DFT results

YCuS2 (011) surface [P2_12_12_1], terminated by Cu over S, from the bulk band edges by DFT (r2SCAN) → valence band maximum below the vacuum level 5.48 eV
ZnSO4 (zinc sulfate) [Cmcm], (112) slab, terminated by O over O, from the bulk band edges by DFT (r2SCAN) → valence band maximum below the vacuum level 8.44 eV
Ca2HfO4 (110) surface [Pbam], terminated by Ca over O, from the bulk band edges by hybrid DFT (HSE06) → valence band maximum below the vacuum level 5.10 eV
ZnBe3O4 (102) surface [I-42m], terminated by O over ZnBe3O2, from the bulk band edges by hybrid DFT (HSE06) → valence band maximum below the vacuum level 7.61 eV